Calculated properties

Compound	Space group	Case	Functional	Remark	Result
cubic yttrium oxide	#206	Ca on the Y site (Ca(Y)), charge 0, spin 1/2, on the Y site with 6 O at a mean 2.28 Å, about C1 symmetry, nucleus: O with 4 Y at 2.27 to 2.35 Å, 2.82 Å from the atom with the most spin	DFT-HSE06	a lower, rearranged state exists	¹⁷O A-tensor eigenvalue of smallest magnitude 3.36 MHz; oxygen-17 hyperfine interaction tensor eigenvalue with the middle absolute value 3.45 MHz; oxygen-17 hyperfine interaction tensor eigenvalue farthest from zero -34.0 MHz; core contribution to the ¹⁷O Fermi contact term 10.6 MHz
Nb2O5 with an amorphous structure	-	reaction Nb-O + NH3 → Nb-NH2 + H-O of one molecule with one Nb-O bond, at one 2.05 Å bond picked as typical, with the attacked Nb bonded to 7 O, and the leaving O to 2 Nb at an angle of 110° to the bond	rev-vdW-DF2 on r2SCAN+rVV10 geometries	not checked against measurements; a learned potential made the glass; other bonds change too; the search is unsure in glasses with a metal	pre-reaction complex (PRC) formation energy from the free gas molecule and the empty glass host -0.59 eV
4H-silicon carbide	-	Ti–Ga defect pair (Ti(Si)–Ga(Si)), 4H polytype, charge 0, spin 1/2, on the hexagonal site of Si and the quasi-cubic site of Si, about Cs symmetry, nucleus: C with 4 Si at 1.89 to 1.90 Å, 3.0 Å from the atom with the most spin, mean of 2 alike	PBEsol on HSE06 geometries	probably depends on the cell's size	A_iso(¹³C) 4.05 MHz; dipolar part of the ¹³C hyperfine interaction, (A∥ − A_iso)/2 6.33 MHz; N↑ − N↓ in the atom's Voronoi cell 0.058 electrons
molybdenite (molybdenum disulfide)	#194	vacancy–W defect pair (V(S)–W(Mo)), 2H polytype, at the measured lattice, charge 0, atom: W with 5 S at 2.36 to 2.39 Å, part of the defect	HSE06 ΔSCF on r2SCAN geometries	such values missed their lab check, which had only other elements	W 4f core-level binding energy shift relative to substitutional W on the Mo site in charge state 0 -0.08 eV
amorphous In-Zn oxide (In:Zn = 5:1)	-	O atom (bonded to 3 In; to 4 In without the defect; 3.80 Å from the defect) at an O vacancy holding two H (charge +2; as one H on metal and a hydroxyl; the missing O was bonded to 3 In; nearest metals In at 2.0 Å, In at 2.3 Å, In at 2.7 Å, Zn at 2.8 Å and In at 3.5 Å)	DFT-r2SCAN	not checked against measurements; a learned potential made the glass; without the cell's charged background, about 0.2 eV higher per unit of positive charge; with the core hole its sign may differ	initial-state O 1s core-level shift (CLS) from the mean O binding energy in the defect-free film -0.01 eV; O 1s binding energy shift without final-state effects, relative to the same atom in the absence of the defect 0.22 eV
hydroxylated α-Al2O3(1-102) surface with 4.1 terminal and 4.1 bridging OH groups per nm²	-	band of the bend of OH bonded to three Al (mixed with the Al-O stretch of O bonded to three Al and Hf; the 4th highest in wavenumber of 4 such; one mode per cell) at the reacting site after the step O-H* + HfCl4 → O-HfCl3* + HCl, 1.2 nm² cell	DFT-PBEsol	not checked against measurements; the product may have lower forms; less sure, as it couples to atoms that were held; rough, from few k-points	in-plane infrared intensity I_x + I_y per cell 200 km/mol
hydroxylated rutile-SnO2(110) carrying 4.7 terminal OH nm⁻² and 4.7 bridging OH nm⁻²	-	reaction O-InCl2* + H2O → O-InCl(OH)* + HCl (co-reactant's ligand exchange; following O-H* + InCl3 → O-InCl2* + HCl; the grafted In is bonded to one O and one OH of the surface), 1.29 nm² cell	r2SCAN+rVV10	not checked against measurements; other bonds change too; sensitive to the slab's thickness	reaction energy with both reactants and products at infinite separation 0.58 eV; desorption energy of the gaseous product 0.45 eV
[WO(C6H4O2)2(OH)]⁻ anion in water	-	distorted octahedral, singlet, ligand bound by 4 phenolic O; ligand, in any protonation state: catecholate	ωB97M-V/SMD//B3LYP-D4 with no outer waters	-	lowest Wiberg bond order from W to the ligand's phenolic O 0.47; highest Wiberg bond order from W to the ligand's phenolic O 0.74; W–oxo bond order (Wiberg) 1.71; W–OH Wiberg bond index 0.84
non-crystalline SiO2 with free OH at an areal density of 1.4 nm⁻²	-	etch step (*O)3Si(OH) + HF(g) + HF(g) → (*O)3SiF + HF(g) + H2O(g) (HF replacing OH, with a second HF as the proton's relay), at the Si that starts bonded to O at 1.62, O at 1.64, O at 1.64 and O at 1.66 Å, whose 1.62 Å bond breaks, 1.45 nm² cell	HSE06-D3(BJ)//r2SCAN+rVV10	not checked against measurements; one patch of a glass that a learned potential made; one site of one small amorphous model; the surface is metastable, as it has a lower form	ΔE_ads of the co-adsorbed reactant pair (negative if favorable) -1.22 eV
interfacial Ni in the Ru(0001)/N-TiN(111) coincidence interface (N-terminated TiN)	-	one solute atom per 1.01 nm², matched at 16:13 surface cells, rotated by 13.9°, TiN strained by 0.3% and 0.3%	DFT-r2SCAN	not checked against measurements; an idealized interface, with no sites tried inside the TiN	lowest segregation energy, referenced to a substitutional site in bulk Ru (negative values favour segregation) -0.52 eV
vanadium nitride (VN)	#187	Fe on the vanadium site (Fe(V))	DFT-r2SCAN	not checked against measurements	Fe impurity formation energy, referenced to bulk Fe and bulk V 2.93 eV
a-InGaZnO (In:Ga:Zn = 1:2:1)	-	Zn atom (bonded to 4 O; 2.92 Å from the defect) at an O vacancy holding one H (charge -1; as H on metal; the missing O was bonded to 1 In, 1 Ga and 1 Zn; nearest metals Ga at 1.6 Å, Zn at 1.7 Å, In at 2.5 Å, Zn at 3.2 Å and Ga at 3.2 Å)	DFT-r2SCAN	such values missed their lab check; a learned potential made the glass; metals trap two of the electrons, and in HSE06 such forms are almost never as stable as charge +1	⁶⁷Zn C_Q -22.5 MHz; electric field gradient asymmetry parameter 0.66
a-InGaZnO (In:Ga:Zn = 5:1:6)	-	O atom (bonded to 2 In and 2 Zn; 3.29 Å from the defect) at an O vacancy (charge 0; the missing O was bonded to 2 In and 2 Zn; nearest metals In at 1.6 Å, In at 1.9 Å, Zn at 2.3 Å, Zn at 2.7 Å and Zn at 2.9 Å)	LAK on r2SCAN geometries	such values missed their lab check; a learned potential made the glass	¹⁷O quadrupole coupling C_Q (eQV_zz/h) -1.97 MHz
a 4-atom Co cluster on bare rutile TiO2(110)	-	lowest form found, unreacted with the surface	DFT-PBEsol	the same calculation in r2SCAN+rVV10 missed its lab check; an atom lies within the surface; includes the cost of raising sunken adatoms to the surface; depends on the slab's thickness	energy per atom to break the cluster up completely into isolated adatoms on the surface -0.19 eV
a-InGaZnO (In:Ga:Zn = 2:1:3)	-	O atom (neighbours Zn at 2.01 Å (which has 4 O), In at 2.13 Å (5 O), In at 2.16 Å (5 O), In at 2.23 Å (5 O); 2.6 Å from the defect) at an O vacancy holding two H (charge 0; as two H on metals; the missing O was bonded to 3 In and 1 Zn; nearest metals In at 2.0 Å, In at 2.1 Å, Zn at 2.5 Å, In at 2.6 Å and Zn at 3.2 Å)	DFT-r2SCAN	not checked against measurements; a learned potential made the glass; with the core hole its sign may differ	initial-state O 1s core-level shift (CLS) from the mean O binding energy in the defect-free film 0.35 eV; O 1s binding energy shift without final-state effects, relative to the same atom in the absence of the defect 0.33 eV
a-InGaZnO (In:Ga:Zn = 1:3:6)	-	O atom (bonded to 1 Ga and 2 Zn; to 1 Ga and 3 Zn without the defect; 2.89 Å from the defect) at an O vacancy holding one H (charge -1; as H on metal; the missing O was bonded to 1 Ga and 3 Zn; nearest metals Zn at 1.9 Å, Zn at 2.0 Å, Ga at 2.1 Å, Zn at 2.7 Å and Ga at 2.8 Å)	DFT-r2SCAN	not checked against measurements; a learned potential made the glass; metals trap two of the electrons, and in HSE06 such forms are almost never as stable as charge +1; without the cell's charged background, about 0.2 eV higher per unit of positive charge; with the core hole its sign may differ	initial-state O 1s core-level shift (CLS) from the mean O binding energy in the defect-free film -0.60 eV; O 1s binding energy shift without final-state effects, relative to the same atom in the absence of the defect -0.17 eV